NdMnGe in P4/nmm; r²SCAN (remark: 4f moments left out); magnetic moment 0.0 μ_B/atom
CuNi2O4 in C2/c; r²SCAN+U; magnetic moment 0.0 μ_B/atom
Hf4Nb2Fe7 in R-3m; r²SCAN; magnetic moment 0.9 μ_B/atom
CsClO4 in Pnma; r²SCAN; magnetic moment 0.0 μ_B/atom
Ca3C3Te in Cmcm; r²SCAN+rVV10; magnetic moment 0.0 μ_B/atom
SrLaCuN2 in I4mm; r²SCAN; magnetic moment 0.0 μ_B/atom
CuAl3O6 in Cm; r²SCAN; magnetic moment 0.0 μ_B/atom
Pd3Sc2S6 in P6_3/mmc; rev-vdW-DF2; magnetic moment 0.0 μ_B/atom
Be5SiC2N2 in Pmmn; r²SCAN; magnetic moment 0.0 μ_B/atom
BaYCuFeO5 in P4mm; r²SCAN; magnetic moment 0.0 μ_B/atom
Co2Sn2Ge in Cmcm; r²SCAN (remark: the magnetic order is undecided); magnetic moment 0.0 μ_B/atom
NaMg4 in I4/m; r²SCAN; magnetic moment 0.0 μ_B/atom